Calculated properties

[r2SCAN with HSE06 band edges] ZnInGaO4 (R3m, no. 160), Co_Ga, atoms exchanged with reservoirs of the pure elements (remark: not checked against measurements): ΔHf (EF = E_VBM + Eg/2) = 2.61 eV, stable charge state q at midgap EF = 0.00 e
[r2SCAN ΔSCF] α-quartz SiO2 (P3221, no. 154), As_O, charge -1, atom: As with 2 Si at 2.18 to 2.19 Å, part of the defect (remark: such values missed their lab check): As 3d binding energy minus that of arsenic substituting for silicon in charge state +1 = -9.10 eV, initial-state contribution to the As 3d core-level shift relative to substitutional As on the Si site in charge state +1 = -8.94 eV, final-state component of the As 3d CLS (vs. As_Si with q = +1) = -0.16 eV
[r2SCAN meta-GGA] amorphous oxide with a metal composition of In:Ga:Zn = 1:3:2, Zn atom (neighbours O at 1.94, 1.97, 1.98 and 2.07 Å; nearest metal Ga at 2.94 Å; 4.92 Å from the defect) at an O vacancy (charge +1; the missing O was bonded to 1 In and 2 Ga; nearest metals Ga at 1.8 Å, Ga at 1.8 Å, In at 2.5 Å, Ga at 3.0 Å and Zn at 3.2 Å) (remark: a learned potential made the glass; this form is never the stable one in HSE06): Ns↑ − Ns↓ in the atom's PAW sphere = 0.003 electrons, np↑ − np↓ within the atomic PAW sphere = 0.003 electrons, atomic d spin population ρd within the PAW radius = 0.002 electrons
[ωB97M-V//ωB97X-D3(BJ)] gaseous BCl(NH2), name: amidochloroboron: ΔE_relax (cation, neutral geometry → cation geometry) = -1.52 eV, energy change of the anion on relaxation from the neutral geometry = -0.42 eV
[LAK + Boltzmann transport] Mo/Si-terminated A15 Mo3Si(100) with 8.4 O atoms per nm², deposited at random and annealed, 2 structures sampled and averaged, surface repeat unit of 95 Å² (remark: the same calculation in r2SCAN missed its lab check on pure metals): surface diffuseness 1 − p (0 = fully specular) = 0.681, dρ/d(1/t) per surface in the thick-film limit, averaged over transport directions = 13.71 μΩ cm nm, thick-film resistivity increase times thickness per surface for current along the lower-resistivity of two perpendicular in-plane axes = 12.84 μΩ cm nm, product of film thickness and surface-induced resistivity increase per surface (thick film, current along the more resistive of two orthogonal in-plane directions) = 14.60 μΩ cm nm
[r2SCAN-D4//PBE0-D3(BJ)] the gas-phase reaction Zr(MeCp)2Me(OMe) → Zr(MeCp)2(OMe) + Me (remark: not checked against measurements): DH_298 (bond dissociation enthalpy) = 229.7 kJ/mol
[PBEsol + dilute-defect thermodynamics] PdSi (Pnma, no. 62), Vac_Pd (remark: not checked against measurements): effective E_f of the defect in stoichiometric material at low T = 0.95 eV
[B2GP-PLYP-D3(BJ)//ωB97X-D3(BJ)] gaseous NiCl, name: nickel monochloride (remark: not checked against measurements; the double hybrid and the other functionals disagree; a ground state's spin is unsure; not a one-electron transition, so may not be a spectrum's first strong band): E(neutral) − E(anion) at the anion's equilibrium geometry = 0.90 eV
[PBEsol with a finer k-mesh on r2SCAN+rVV10 geometries] shorted MFM capacitor with a Pca21 HfO2(001) ferroelectric layer and LaNiO3(001) electrodes (LaO termination), 8 cation planes thick, cubic perovskite LaNiO3 strained to fit the film, abrupt single-domain model, polarization counted from cubic fluorite (remark: the same calculation in HSE06 missed its lab check; the electrode is strained by up to 6.6%; an electrode reconstructed): electron Schottky barrier height with polarization pointing away from the interface = 3.01 eV, electron barrier Φe at the interface with positive bound polarization charge = 2.74 eV, Φp (P pointing away from the interface) = 1.33 eV, hole barrier height for polarization directed toward the interface = 1.60 eV
[RPBE//r2SCAN+rVV10] Cl/Ge(100)-(2×1) with Cl-Ge-Ge-Cl dimers, etch step (*Ge)2(*GeCl)GeCl + NH3(g) → (*Ge)2(*GeCl)Ge(NH2) + HCl(g) (NH3 replacing Cl), 1.28 nm² supercell (remark: r2SCAN+rVV10 missed its lab check on barriers; the saddle may be that of another motion): activation energy from the adsorbed state = 0.52 eV, TS energy relative to isolated reactants = 0.90 eV, energy barrier for the reverse reaction, starting from an intermediate = 0.09 eV, overall activation energy (maximum energy rise from any state to any later state, desorption included) = 0.90 eV
[r2SCAN meta-GGA] alpha-Al2O3, nearest-neighbor C_Al–O_i pair, charge +2, C1 symmetry, local vibrational mode: the 4th highest of 5 (remark: its lab check passed, but had no case like this): change in harmonic wavenumber when the defect's carbon-12 atom is replaced by carbon-13 = -8.4 cm-1, harmonic wavenumber shift Δν on substituting ¹⁸O for ¹⁶O at the defect's oxygen site = -21.1 cm-1, harmonic ¹⁶O → ¹⁸O isotope shift for an O atom 1.43 Å from the defect O atom = -12.4 cm-1
[HSE06 on r2SCAN geometries] amorphous Ga2O3 (a-Ga2O3), H atom (of a hydroxyl; nearest O at 0.985 and 1.97 Å; its O has Ga at 1.89 Å (which has 4 O), Ga at 1.99 Å (5 O)) at interstitial H (charge +1; as a hydroxyl; nearest metals Ga at 2.4 Å, Ga at 2.5 Å, Ga at 2.8 Å, Ga at 3.3 Å and Ga at 3.3 Å) (remark: such values missed their lab check, which had only other elements; a learned potential made the glass; includes a lasting rearrangement of the glass): ²H quadrupolar coupling constant (C_Q) = 0.236 MHz, EFG tensor asymmetry = 0.09